Simulation summary

With PBEsol, we obtain for the (0001) face of Y4RuIr2 (R-3m) (15.5 Å film) a density of states within about 0.2 eV of the Fermi level of 0.545 states/eV per atom.

With r2SCAN+SOC, we obtain for the (010) face of monoclinic Pt3Si (7.8 Å film) a density of states within about 0.2 eV of the Fermi level of 0.529 states/eV per atom.

Calculations on the (10-10) face of CaCu2Al (P6_3/mmc) (7.3 Å film) with r2SCAN+D3(BJ)-ATM yield a density of states within about 0.2 eV of the Fermi level of 0.570 states/eV per atom.

With r2SCAN, we obtain for the (001) face of Fe4Pt3Pd2 (C2/m) (15.3 Å film) a density of states within about 0.2 eV of the Fermi level of 0.668 states/eV per atom, a spin polarisation near the Fermi level of -59.61 % and a largest spin moment on one atom of 3.480 μB.